ordered W0.5Mo0.5O3 (No. 31), free-standing 2D crystal, 2-layer stack by r2SCAN+rVV10 -> ionisation energy 9.17 eV